{"formula": "Au₂Ga₂SeTe₃", "sg": "#42", "xc": "GGA-PBE", "remark": "doubtful: it includes the strain energy of another functional's geometry", "E_f [eV atom⁻¹]": 0.0}